InBN<sub>2</sub> in Amm2, #38 was studied in rVV10, where its volume per atom equals 13.6 Å³/atom.

Zr<sub>3</sub>CN<sub>2</sub> in P-3m1, #164 was studied in PBEsol, where its volume per atom equals 12.1 Å³/atom.

ordered AuCl<sub>0.5</sub>Br<sub>0.5</sub> in P3m1, #156 was studied in HSE06, where its theoretical minimum direct band gap equals 0.998 eV.

Within PBE, CoFeMn in I4mm, #107 (+3.38% shear strain between [100] and [001]) (remark: doubtful) is found to have a net spin moment of 0.46 Bohr magnetons per atom.